We ran r²SCAN+rVV10 on the etch step (*N)2(*NH)SiH + HF(g) + H2O(g) → (*N)(*NH)SiHF + *NH + H2O(g) (HF breaking the Si-N back bond (to *N), with H2O as the proton's relay) on β-Si3N4(0001) with 6.0 NH and 6.0 Si-H per nm² (1.50 nm² surface cell) (remark: not checked against measurements) and found that its total adsorption energy of the two co-adsorbed reactants (negative for exothermic adsorption) is -1.05 eV, its E_rxn (non-interacting products minus non-interacting reactants) is -0.09 eV, its rxn energy (sep. reactants → sep. products, best site found) is -0.52 eV and its reaction energy ΔEr (free reactants to adsorbed products, desorption excluded) is -0.41 eV.
We ran ωB97M-V//r²SCAN+rVV10 with a CCSD(T) cluster correction on the etch step (*O)3SiF + HF(g) + H2O(g) → (*O)2SiF2 + *OH + H2O(g) (HF breaking the Si-O back bond, with H2O as the proton's relay; biaxially strained by +4%) on α-cristobalite SiO2(101) with 4.9 single Si-OH groups per nm² (1.76 nm² surface cell) (remark: not checked against measurements) and found that its total adsorption energy of both molecules before reaction, negative if bound is -1.20 eV, its energy of the separated products relative to the separated reactants is -0.27 eV, its energy of the adsorbed products relative to the separated reactants, before desorption is -0.88 eV and its energy of the desorbed gaseous product relative to its adsorbed state is 0.61 eV.
When the etch step (*Ge)2Ge(OH)2 + H2O(g) + NH3(g) → (*Ge)Ge(OH)3 + *GeH + NH3(g) (H2O breaking the Ge-Ge back bond, with NH3 as the proton's relay; once the site has reacted with 1 H2O) on H-terminated Ge(100)-(2×1) (one H per dimer atom) (1.28 nm² surface cell) is calculated with RPBE//r²SCAN+rVV10 (remark: not checked against measurements), the total adsorption energy of the two co-adsorbed reactants (negative for exothermic adsorption) is -0.40 eV, the E_rxn (non-interacting products minus non-interacting reactants) is 0.72 eV, the reaction energy ΔEr (free reactants to adsorbed products, desorption excluded) is 0.51 eV and the energy required to desorb the volatile reaction product is 0.22 eV.